DFT results

- AgBiCr4O14 (I4): r2SCAN Raman shift Δν̃ of the most intense peak 968 cm⁻¹, area % of the strongest Raman peak 27, Raman scattering efficiency of the most intense mode 2000 ×10⁻⁹ per cm per sr, Raman scattering efficiency integrated over the whole spectrum 7600 ×10⁻⁹ per cm per sr, ⟨ε_∞⟩ 4.84
- tetragonal AgMg2InSe4 (#121): r²SCAN with spin–orbit coupling Seebeck coefficient S of the undoped material at 900 K -749 μV K⁻¹
- trigonal CaBe2As2 (#164): r2SCAN calcium phonon band centre 189 cm⁻¹, beryllium phonon band centre 396 cm⁻¹, arsenic phonon band centre 169 cm⁻¹
- TiAl3-type TaPd3: PBEsol with spin–orbit coupling highest phonon energy ħω_max 29 meV
- Cs2SiAs2 (Ibam), holes: r²SCAN with spin–orbit coupling Seebeck coefficient (1e+18 cm⁻³ doping, 900 K) 644 μV K⁻¹, Seebeck coefficient (1e+19 cm⁻³ doping, 900 K) 449 μV K⁻¹, Seebeck coefficient (1e+20 cm⁻³ doping, 900 K) 257 μV K⁻¹, Seebeck coefficient (1e+21 cm⁻³ doping, 900 K) 88 μV K⁻¹
- trigonal SrCd2As2 (#164): r²SCAN+rVV10 and r²SCAN ⟨ħω_LO⟩ 24 meV
- triclinic Mn4O7 (#2): HSE06 ε_∞ 8.37, optical refractive index 2.89, birefringence magnitude 0.336, optical reflectivity at photon energies below E_g 0.236, electronic part of the polarisability (α_el) 18.7 Å³ per formula unit
- CaAl2Si2 (P-3m1), electrons: HSE06 with spin–orbit coupling Seebeck coefficient (1e+18 cm⁻³ doping, 900 K) -51 μV K⁻¹, Seebeck coefficient (1e+19 cm⁻³ doping, 900 K) -54 μV K⁻¹, Seebeck coefficient (1e+20 cm⁻³ doping, 900 K) -79 μV K⁻¹, Seebeck coefficient (1e+21 cm⁻³ doping, 900 K) -74 μV K⁻¹
- rhombohedral HgIn4As4Se (#160), at 600 K: r²SCAN+rVV10 median group velocity of heat-carrying phonons along the direction of lowest thermal conductivity 1.6 km s⁻¹, median lifetime of phonons carrying heat along the worst-conducting direction 6.8 ps
- monoclinic CdC4N2H4Cl2 (#12): r²SCAN+rVV10 (remark: without LO-TO splitting) ω_max(Γ) 3194 cm⁻¹
- monoclinic chromium thiophosphate (#12), at 300 K: r²SCAN+rVV10 median group velocity of heat-carrying phonons along the direction of lowest thermal conductivity 1.6 km s⁻¹, median lifetime of phonons carrying heat along the worst-conducting direction 39 ps
- Heusler Ru2ZrSn: r2SCAN single-axis rms displacement u_rms (Ru, 0 K) 0.032 angstrom, single-axis rms displacement u_rms (Zr, 0 K) 0.032 angstrom, single-axis rms displacement u_rms (Sn, 0 K) 0.031 angstrom
- rhombohedral AgScSeS (#160), conduction electrons: HSE06 with spin–orbit coupling (S²σ/τ)_max at T = 300 K 19 ×10¹⁰ W/(m K² s), (S²σ/τ)_max at T = 600 K 47 ×10¹⁰ W/(m K² s), (S²σ/τ)_max at T = 900 K 77 ×10¹⁰ W/(m K² s)
- orthorhombic ErMn2O5 (#55), at 300 K: r²SCAN+U percentage ratio of third-order to harmonic forces under classical thermal sampling 13, four-phonon scattering as a percentage of all scattering of heat-carrying phonons 4, percentage contribution of tunneling to thermal conductivity 5
- tetragonal AgHg2GaS4 (#121): r2SCAN constant-volume specific heat capacity at 298 K 0.262 J/g·K
- tetragonal Mg30NiVO32 (#123): r²SCAN+U magnesium phonon band centre 351 cm⁻¹, nickel phonon band centre 230 cm⁻¹, vanadium phonon band centre 293 cm⁻¹, oxygen phonon band centre 449 cm⁻¹